Computed values

m-HfO₂, Si substituting for Hf complexed with Lu substituting for Hf, charge -1
functional: r²SCAN
remark: such values missed their lab check
initial-state O 1s core-level binding-energy shift relative to the perfect crystal, averaged over 2 atoms 1.3 Å from the defect center: 0.15 eV
initial-state chemical shift of the oxygen 1s binding energy for one atom 2.4 Å from the centre of the defect, referenced to the perfect lattice: 0.36 eV
initial-state chemical shift of the oxygen 1s binding energy for one atom 2.5 Å from the centre of the defect, referenced to the perfect lattice: -0.22 eV
initial-state chemical shift of the oxygen 1s binding energy for one atom 2.6 Å from the centre of the defect, referenced to the perfect lattice: -0.58 eV
initial-state chemical shift of the oxygen 1s binding energy for one atom 2.9 Å from the centre of the defect, referenced to the perfect lattice: -0.34 eV
initial-state chemical shift of the oxygen 1s binding energy for one atom 3.0 Å from the centre of the defect, referenced to the perfect lattice: 0.14 eV

α-quartz SiO2 in P3221, C on O's site next to P on Si's site, net spin 2 μB at charge +1 and 1 μB at charge 0
functional: HISS
remark: such values missed their lab check
lattice relaxation energy in charge state +1, starting from the relaxed structure of charge state 0: 1.38 eV
Huang–Rhys factor in charge state +1, starting from the geometry of charge state 0: 23
effective phonon frequency ħΩ for charge state +1 in the +1/0 configuration coordinate diagram: 52 meV
lattice relaxation energy in charge state 0, starting from the relaxed structure of charge state +1: 1.42 eV
Huang–Rhys factor in charge state 0, starting from the geometry of charge state +1: 23
effective phonon frequency ħΩ for charge state 0 in the +1/0 configuration coordinate diagram: 53 meV